{"formula": "Cu as an interstitial at the interface of In0.5Ga0.5P on GaAs(001)", "case": "1.56×10¹⁴ per cm²", "xc": "HSE06 hybrid DFT", "interstitial site energy in the bulk-like region of GaAs, referenced to the main interfacial site [eV]": 0.08, "interstitial site energy at the interface, referenced to the main interface site [eV]": -0.04, "interstitial site energy in the bulk-like region of In0.5Ga0.5P, referenced to the main interfacial site [eV]": -0.07}
{"formula": "Te_Ge or Te_Si at the Si0.5Ge0.5/Si(001) interface", "case": "1.69×10¹⁴ cm⁻²", "xc": "r2SCAN meta-GGA", "remark": "the alloy is an ordered stand-in", "energy difference ΔE for Si-site substitution in bulk-like Si, measured from the main interface site [eV]": 0.03, "energy at the substitutional site in the sixth Si atomic layer relative to the main interface site [eV]": 0.03, "energy for Si-site substitution in the third atomic layer of Si with respect to the main interfacial site [eV]": 0.00, "ΔE (substituting for Si in Si atomic layer 2, relative to the main interface site) [eV]": 0.01, "energy on the substitutional site in the first atomic layer of Si relative to the main interface site [eV]": 0.07, "relative energy E_rel at the silicon site in the 1st atomic plane of Si0.5Ge0.5 (main interface site taken as zero) [eV]": 0.06}
{"formula": "P impurity on the Si site at the interface between C54-phase TiSi2(111) and Si(001)", "case": "1.12×10¹⁴ cm⁻²", "xc": "r2SCAN meta-GGA", "remark": "an idealized interface; this method failed its lab check", "segregation-profile energy at the Si site in the bulk-like region of C54-TiSi2, zero at the main interface site [eV]": 0.30}
{"formula": "Si→B substitution at the TiSi(010)/Si(110) junction interface", "case": "1.59×10¹⁴ cm⁻²", "xc": "r2SCAN meta-GGA", "remark": "the contact is strongly strained; an idealized interface; this method failed its lab check", "energy at the Si site in bulk TiSi relative to the main interface site [eV]": 0.60}
{"formula": "interstitial fluorine impurity at the film-substrate interface of Si0.5Ge0.5 on Si(111)", "case": "1.95×10¹⁴ cm⁻²", "xc": "HSE06 hybrid DFT", "remark": "the alloy is an ordered stand-in", "interstitial site energy in the bulk-like region of Si, referenced to the main interfacial site [eV]": 0.03, "interstitial site energy at the interface, referenced to the main interface site [eV]": 0.00, "interstitial site energy in the bulk-like region of Si0.5Ge0.5, referenced to the main interfacial site [eV]": 0.01}
{"formula": "Al0.5Ga0.5As/GaAs(001) heterostructure with an interfacial As atom replaced by O", "case": "1.56×10¹⁴ cm⁻²", "xc": "HSE06 hybrid DFT", "energy at the As site in bulk GaAs relative to the main interface site [eV]": 1.07, "dopant energy on the As lattice site in the second Al0.5Ga0.5As atomic layer from the interface, relative to the primary interface site [eV]": 0.00, "energy at the As site in bulk Al0.5Ga0.5As relative to the main interface site [eV]": 0.01}
{"formula": "Bi in place of Si at the interface of β-Si3N4 on Si(111)", "case": "1.95×10¹⁴ per cm²", "xc": "r2SCAN meta-GGA", "remark": "a nearly equal site gives another shift; an idealized interface; this method failed its lab check", "energy difference ΔE for Si-site substitution in bulk-like Si, measured from the main interface site [eV]": 0.69, "energy at the substitutional site in the sixth Si atomic layer relative to the main interface site [eV]": 0.63, "energy for Si-site substitution in the third atomic layer of Si with respect to the main interfacial site [eV]": 0.09, "ΔE (substituting for Si in Si atomic layer 2, relative to the main interface site) [eV]": 0.59, "energy on the substitutional site in the first atomic layer of Si relative to the main interface site [eV]": 0.00, "E_bulk − E_interface for a substitutional dopant on the Si site of β-Si3N4, with E_interface taken at the main interface site [eV]": 6.76}
{"formula": "In0.25Ga0.75As/GaAs(001) heterostructure with an interfacial As atom replaced by P", "case": "1.56×10¹⁴ cm⁻²", "xc": "HSE06 hybrid DFT", "energy at the As site in bulk GaAs relative to the main interface site [eV]": 0.01, "energy to move the impurity from the main interface site to the As site in the fourth atomic layer of GaAs [eV]": 0.01, "relative energy E_rel at the arsenic site in the 1st atomic plane of In0.25Ga0.75As (main interface site taken as zero) [eV]": 0.00, "energy at the As site in bulk In0.25Ga0.75As relative to the main interface site [eV]": 0.00}
{"formula": "Ga in place of Ge or Si at the interface of Si0.5Ge0.5 on Ge(001)", "case": "1.55×10¹⁴ per cm²", "xc": "HSE06 hybrid DFT", "remark": "the alloy is an ordered stand-in", "energy difference ΔE for Ge-site substitution in bulk-like Ge, measured from the main interface site [eV]": -0.04, "energy for Ge-site substitution in the third atomic layer of Ge with respect to the main interfacial site [eV]": 0.00, "ΔE (substituting for Ge in Ge atomic layer 2, relative to the main interface site) [eV]": 0.01, "energy at the Si site in bulk Si0.5Ge0.5 relative to the main interface site [eV]": 0.19}
{"formula": "Sn-on-Ge or Sn-on-Si substitutional defect at the interface of SiO2 on (001) Si0.75Ge0.25", "case": "1.66×10¹⁴ cm⁻²", "xc": "r2SCAN meta-GGA", "remark": "energies inside the oxide are probably several eV too high; an idealized interface; this method failed its lab check", "energy at the Ge site in bulk Si0.75Ge0.25 relative to the main interface site [eV]": 0.14, "energy at the Si site in bulk Si0.75Ge0.25 relative to the main interface site [eV]": 0.12, "energy at the Si site in the sixth atomic layer of Si0.75Ge0.25 relative to the main interface site [eV]": 0.13, "E(Si site, Si0.75Ge0.25 atomic layer 3) − E(main interface site) [eV]": 0.06, "E(Ge site, Si0.75Ge0.25 atomic layer 3) − E(main interface site) [eV]": 0.00, "relative energy E_rel at the silicon site in the 1st atomic plane of Si0.75Ge0.25 (main interface site taken as zero) [eV]": 1.70}
{"formula": "In in place of Si at the interface of MoSi2(110) on Si(111)", "case": "1.95×10¹⁴ per cm²", "xc": "r2SCAN meta-GGA", "remark": "the contact is strongly strained; an idealized interface; this method failed its lab check", "energy difference ΔE for Si-site substitution in bulk-like Si, measured from the main interface site [eV]": 1.29, "energy at the substitutional site in the sixth Si atomic layer relative to the main interface site [eV]": 1.23, "energy for Si-site substitution in the third atomic layer of Si with respect to the main interfacial site [eV]": 1.04, "energy on the substitutional site in the first atomic layer of Si relative to the main interface site [eV]": 0.97, "relative energy E_rel at the silicon site in the 1st atomic plane of MoSi2 (main interface site taken as zero) [eV]": 0.00, "ΔE(X_Si, interface) vs. main interface site [eV]": 0.01}
{"formula": "Ge-on-Al or Ge-on-Ga substitutional defect at the interface of Al0.25Ga0.75As on (001) GaAs", "case": "1.56×10¹⁴ cm⁻²", "xc": "r2SCAN meta-GGA", "energy at the Ga site in bulk Al0.25Ga0.75As relative to the main interface site [eV]": 0.01, "energy at the Al site in bulk Al0.25Ga0.75As relative to the main interface site [eV]": 0.08}
{"formula": "SiO2/Si0.75Ge0.25(001) heterojunction with an interfacial Cl interstitial", "case": "1.66×10¹⁴ cm⁻²", "xc": "r2SCAN meta-GGA", "remark": "another sort of site lies lower; a nearly equal site gives another shift; energies inside the insulator are largely the cost of charging the slab; a lone dopant may differ; an idealized interface; this method failed its lab check", "interstitial site energy in the bulk-like region of Si0.75Ge0.25, referenced to the main interfacial site [eV]": 2.16, "ΔE(X_O, interface) vs. main interface site [eV]": -0.26, "interstitial site energy at the interface, referenced to the main interface site [eV]": 0.00, "interstitial site energy in the bulk-like region of SiO2, referenced to the main interfacial site [eV]": 0.78, "energy at the O site in bulk SiO2 relative to the main interface site [eV]": 0.25}
{"formula": "hydrogen on an interstitial interface site of a NiSi2(001) film on Si(001)", "case": "1.69×10¹⁴ cm⁻²", "xc": "HSE06 hybrid DFT", "remark": "another sort of site lies lower; an idealized interface; the same calculation in r2SCAN failed its lab check", "interstitial site energy in the bulk-like region of Si, referenced to the main interfacial site [eV]": 1.49, "interstitial site energy at the interface, referenced to the main interface site [eV]": 0.00, "interstitial site energy in the bulk-like region of NiSi2, referenced to the main interfacial site [eV]": 1.43}
{"formula": "Ge→Al substitution at the NiGe(101)/Ge(111) junction interface", "case": "1.79×10¹⁴ cm⁻²", "xc": "HSE06 hybrid DFT", "remark": "an idealized interface; the same calculation in r2SCAN failed its lab check", "energy difference ΔE for Ge-site substitution in bulk-like Ge, measured from the main interface site [eV]": 1.22, "energy for Ge-site substitution in the third atomic layer of Ge with respect to the main interfacial site [eV]": 1.01, "relative energy E_rel at the germanium site in the 1st atomic plane of NiGe (main interface site taken as zero) [eV]": 0.12, "E(Ge site, NiGe atomic layer 3) − E(main interface site) [eV]": 0.00, "energy at the Ge site in bulk NiGe relative to the main interface site [eV]": 0.26}
{"formula": "Sb_Si substitutional defect at the Si(110)-SiO2 interface, abrupt-interface model", "case": "1.59×10¹⁴ cm⁻²", "xc": "HSE06 hybrid DFT", "remark": "a nearly equal site gives another shift; energies inside the oxide are probably several eV too high; an idealized interface; this method failed its lab check", "energy difference ΔE for Si-site substitution in bulk-like Si, measured from the main interface site [eV]": -0.01, "energy for Si-site substitution in the third atomic layer of Si with respect to the main interfacial site [eV]": 0.04, "ΔE (substituting for Si in Si atomic layer 2, relative to the main interface site) [eV]": 0.00, "energy at the Si site in bulk SiO2 relative to the main interface site [eV]": 5.34}
{"formula": "Cu as an interstitial at the interface of In0.5Ga0.5As on InP(001)", "case": "1.43×10¹⁴ per cm²", "xc": "r2SCAN meta-GGA", "interstitial site energy in the bulk-like region of InP, referenced to the main interfacial site [eV]": 0.03, "interstitial site energy at the interface, referenced to the main interface site [eV]": 0.00, "interstitial site energy in the bulk-like region of In0.5Ga0.5As, referenced to the main interfacial site [eV]": -0.01}
{"formula": "Ge_Al, Ge_Ga or Ge_In at the In0.5Al0.5As/In0.5Ga0.5As(001) interface", "case": "1.44×10¹⁴ cm⁻²", "xc": "r2SCAN meta-GGA", "energy at the Ga site in bulk In0.5Ga0.5As relative to the main interface site [eV]": 0.02, "energy at the In site in bulk In0.5Ga0.5As relative to the main interface site [eV]": -0.01, "ΔE vs. main interface site (In site, In0.5Ga0.5As atomic layer 8) [eV]": -0.01, "energy to move the impurity from the main interface site to the Ga site in the fourth atomic layer of In0.5Ga0.5As [eV]": 0.05, "energy to move the impurity from the main interface site to the In site in the fourth atomic layer of In0.5Ga0.5As [eV]": 0.00, "dopant energy on the Ga lattice site in the second In0.5Ga0.5As atomic layer from the interface, relative to the primary interface site [eV]": 0.06}
{"formula": "In in place of Ga at the interface of Pd(001) on GaN(0001)", "case": "1.42×10¹⁴ per cm²", "xc": "HSE06 hybrid DFT", "remark": "an idealized interface; the same calculation in r2SCAN failed its lab check on Si and Ge", "energy at the Ga site in bulk GaN relative to the main interface site [eV]": 0.96, "E(Ga site, GaN atomic layer 3) − E(main interface site) [eV]": 0.77, "relative energy E_rel at the gallium site in the 1st atomic plane of GaN (main interface site taken as zero) [eV]": 0.00}
{"formula": "S_Si substitutional defect at the Si(110)-SiO2 interface, abrupt-interface model", "case": "1.59×10¹⁴ cm⁻²", "xc": "HSE06 hybrid DFT", "remark": "another sort of site lies lower; energies inside the oxide are probably several eV too high; an idealized interface; this method failed its lab check", "energy difference ΔE for Si-site substitution in bulk-like Si, measured from the main interface site [eV]": 2.07, "energy on the substitutional site in the first atomic layer of Si relative to the main interface site [eV]": 0.00, "ΔE(X_O, interface) vs. main interface site [eV]": -1.14, "energy at the Si site in bulk SiO2 relative to the main interface site [eV]": 8.36}
{"formula": "interfacial B_Ge or B_Si defect in the Ge/Si(001) heterostructure", "case": "1.69×10¹⁴ cm⁻²", "xc": "HSE06 hybrid DFT", "energy difference ΔE for Si-site substitution in bulk-like Si, measured from the main interface site [eV]": 0.39, "energy on the substitutional site in the first atomic layer of Ge relative to the main interface site [eV]": 0.00, "ΔE (substituting for Ge in Ge atomic layer 2, relative to the main interface site) [eV]": 0.04, "energy difference ΔE for Ge-site substitution in bulk-like Ge, measured from the main interface site [eV]": -0.13}
{"formula": "SiO2/Si(111):F_i, abrupt interface", "case": "1.95×10¹⁴ cm⁻²", "xc": "r2SCAN meta-GGA", "remark": "another sort of site lies lower; energies inside the insulator are largely the cost of charging the slab; an idealized interface; this method failed its lab check", "interstitial site energy in the bulk-like region of Si, referenced to the main interfacial site [eV]": 1.33, "interstitial site energy at the interface, referenced to the main interface site [eV]": 0.00, "ΔE(X_O, interface) vs. main interface site [eV]": -0.66, "interstitial site energy in the bulk-like region of SiO2, referenced to the main interfacial site [eV]": 2.77, "energy at the O site in bulk SiO2 relative to the main interface site [eV]": 0.68}
{"formula": "O as an interstitial at the interface of PtSi(110) on Si(111)", "case": "1.3×10¹⁴ per cm²", "xc": "r2SCAN meta-GGA", "remark": "another sort of site lies lower; a lone dopant may differ; an idealized interface; this method failed its lab check", "interstitial site energy in the bulk-like region of Si, referenced to the main interfacial site [eV]": 1.06, "interstitial site energy at the interface, referenced to the main interface site [eV]": 0.00, "energy at the Pt site in bulk PtSi relative to the main interface site [eV]": 1.30, "interstitial site energy in the bulk-like region of PtSi, referenced to the main interfacial site [eV]": 2.97}
{"formula": "substitutional Ga on the Si site at the type-B CoSi2/Si(111) interface", "case": "1.95×10¹⁴ cm⁻²", "xc": "HSE06 hybrid DFT", "remark": "the contact is strongly strained; an idealized interface; the same calculation in r2SCAN failed its lab check", "energy difference ΔE for Si-site substitution in bulk-like Si, measured from the main interface site [eV]": 0.99, "energy for Si-site substitution in the third atomic layer of Si with respect to the main interfacial site [eV]": 0.84, "relative energy E_rel at the silicon site in the 1st atomic plane of CoSi2 (main interface site taken as zero) [eV]": 0.00, "energy at the Si site in bulk CoSi2 relative to the main interface site [eV]": 0.65}
{"formula": "Si→Sb substitution at the Er3Si5(11-21)/Si(001) junction interface", "case": "1.69×10¹⁴ cm⁻²", "xc": "HSE06 hybrid DFT", "remark": "a nearly equal site gives another shift; a lone dopant may differ; an idealized interface; the same calculation in r2SCAN failed its lab check", "energy difference ΔE for Si-site substitution in bulk-like Si, measured from the main interface site [eV]": 1.52, "energy for Si-site substitution in the third atomic layer of Si with respect to the main interfacial site [eV]": 0.93, "energy on the substitutional site in the first atomic layer of Si relative to the main interface site [eV]": 0.00, "E(Si site, Er3Si5 atomic layer 3) − E(main interface site) [eV]": 0.03, "energy at the Si site in bulk Er3Si5 relative to the main interface site [eV]": 0.44}
{"formula": "Pt2Si(001)/Si(001) interface with As substituted for Si", "case": "1.69×10¹⁴ cm⁻²", "xc": "r2SCAN meta-GGA", "remark": "the contact is strongly strained; an idealized interface; this method failed its lab check", "energy at the Pt site in bulk Pt2Si relative to the main interface site [eV]": 1.57, "energy at the Si site in bulk Pt2Si relative to the main interface site [eV]": 1.57}
{"formula": "B in place of Al or In at the interface of In0.5Al0.5As on InP(001)", "case": "1.43×10¹⁴ per cm²", "xc": "HSE06 hybrid DFT", "energy at the In site in bulk InP relative to the main interface site [eV]": 0.09, "E(In site, InP atomic layer 3) − E(main interface site) [eV]": 0.00, "relative energy E_rel at the indium site in the 1st atomic plane of InP (main interface site taken as zero) [eV]": 0.03, "energy at the Al site in bulk In0.5Al0.5As relative to the main interface site [eV]": 0.18}
{"formula": "Sc in place of Al or In at the interface of In0.5Al0.5As on InP(001)", "case": "1.43×10¹⁴ per cm²", "xc": "r2SCAN meta-GGA", "energy at the In site in bulk InP relative to the main interface site [eV]": 0.01, "energy change on moving the impurity from the main interface site to the In site in the 7th atomic layer of InP [eV]": 0.01, "E(In site, InP atomic layer 3) − E(main interface site) [eV]": 0.00, "relative energy E_rel at the indium site in the 1st atomic plane of InP (main interface site taken as zero) [eV]": 0.08, "energy at the In site in bulk In0.5Al0.5As relative to the main interface site [eV]": 0.25, "energy at the Al site in bulk In0.5Al0.5As relative to the main interface site [eV]": 0.17}
{"formula": "Sn-doped CoSi2/Si(001) interface with a half-filled Co plane (Sn on Si site)", "case": "1.69×10¹⁴ cm⁻²", "xc": "r2SCAN meta-GGA", "remark": "the contact is strongly strained; an idealized interface; this method failed its lab check", "energy difference ΔE for Si-site substitution in bulk-like Si, measured from the main interface site [eV]": 0.33, "ΔE (substituting for Si in Si atomic layer 7, with respect to the main interfacial site) [eV]": 0.30, "energy for Si-site substitution in the third atomic layer of Si with respect to the main interfacial site [eV]": 0.21, "energy on the substitutional site in the first atomic layer of Si relative to the main interface site [eV]": 0.18, "dopant energy on the Si lattice site in the second CoSi2 atomic layer from the interface, relative to the primary interface site [eV]": 0.00, "energy at the Si site in bulk CoSi2 relative to the main interface site [eV]": 1.23}
{"formula": "Si→B substitution at the PtSi(110)/Si(111) junction interface", "case": "1.3×10¹⁴ cm⁻²", "xc": "HSE06 hybrid DFT", "remark": "an idealized interface; the same calculation in r2SCAN failed its lab check", "energy difference ΔE for Si-site substitution in bulk-like Si, measured from the main interface site [eV]": 0.99, "energy for Si-site substitution in the third atomic layer of Si with respect to the main interfacial site [eV]": 0.58, "energy on the substitutional site in the first atomic layer of Si relative to the main interface site [eV]": 0.00, "energy at the Si site in bulk PtSi relative to the main interface site [eV]": 1.19}
{"formula": "As_Si at the TiC(111)/4H-SiC(0001) interface", "case": "3.05×10¹⁴ cm⁻²", "xc": "HSE06 hybrid DFT", "remark": "a lone dopant may differ; an idealized interface; the same calculation in r2SCAN failed its lab check on Si and Ge", "ΔE(X_Si, 4H-SiC bulk) vs. main interface site [eV]": 2.10, "relative energy of the substitutional impurity on the Si site in the third atomic layer of 4H-SiC, referenced to the main interface site [eV]": 1.29, "Si-substitutional impurity energy in the first 4H-SiC atomic layer at the interface, with the main interface site as zero [eV]": 0.00}
{"formula": "Sb impurity on the As site at the Pt(001)/GaAs(001) interface", "case": "1.56×10¹⁴ cm⁻²", "xc": "HSE06 hybrid DFT", "remark": "an idealized interface; the same calculation in r2SCAN failed its lab check on Si and Ge", "energy at the As site in bulk GaAs relative to the main interface site [eV]": 0.36, "energy to move the impurity from the main interface site to the As site in the fourth atomic layer of GaAs [eV]": 0.31, "dopant energy on the As lattice site in the second GaAs atomic layer from the interface, relative to the primary interface site [eV]": 0.00}